Computed values

## Ga dangling bond back-bonded to three N atoms near the SiO₂/GaN(11̄00) interface, 0.7 Å into the GaN from interface 2, total charge 0, reaction: Ga• + HF → Ga-F + H
LC-ωPBE results
remark: one path at one site in one model; an end point may not be fully relaxed; more than one step, with one saddle converged; not checked against measurements
transition-state energy relative to the isolated neutral dangling bond and gas-phase HF: 1.86 eV

## Ge dangling bond backed by two Ge atoms and one Si atom near the interface of SiO₂ on Si₀.₂₅Ge₀.₇₅(001) at its own lattice constant, 0.5 Å into the Si0.25Ge0.75 from interface 2, total charge 0, reaction: Ge• + HF → Ge-F + H
HSE06 hybrid DFT results
remark: one path at one site in one model; a route with other bond changes is lower; not checked against measurements
transition-state energy relative to the isolated neutral dangling bond and gas-phase HF: 1.87 eV